compound; space group; functional; remark; result; measured
NaMnSe₂; Pm, #6; DFT-r2SCAN; -; "largest atomic moment 4.09 μB; magnetisation 0.00 T"; -
Li₂B₂Se₅; Cmcm, #63; DFT-PBE; -; computed least direct gap 1.70 eV; -
ScAl(SH)2S2; P1; G₀W₀@r2SCAN; -; computed excess of the least direct gap over the band gap by G0W0, before the exciton 0.10 eV; -
Zr₅Al₃; I4/mcm, #140; DFT-r2SCAN; -; bulk modulus 107 GPa; -
Co₂TiSb; Fm3̄m, #225; DFT-r2SCAN; -; "largest atomic moment 1.40 μB; magnetisation 0.63 T; size of the spin polarisation at Fermi level 99 %; lead of parallel spins over the best other order 55 meV per magnetic atom"; saturation moment per atom = 0.405 μB (low temperature compared to Tc, SQUID magnetometry)
Nb3Co3Be2P; P-6; DFT-r2SCAN; -; formation energy -0.48 eV/atom; -
LaNi₂Sn₂; I4/mmm, #139; DFT-r2SCAN; -; formation energy -0.46 eV/atom; -
Ca₂ThHfO₆; P2₁/c, #14; DFT-r2SCAN; -; "density 6.88 g/cm³; energy above competing phases 108 meV/atom; cohesive energy 6.97 eV/atom"; -
Li2NiF4; P2; DFT-r2SCAN; the magnetic order is undecided; net magnetic moment 0.17 μB/atom; -
Mg₆Ni₂Sn; Immm, #71; DFT-r2SCAN; -; net magnetic moment 0.00 μB/atom; -
MnRe₂O₈ (manganese perrhenate); C2/m, #12; DFT-HSE06; -; computed band gap 3.49 eV; -
CsPrHgSe3; Cmcm; DFT-r2SCAN; -; formation energy -1.46 eV/atom; -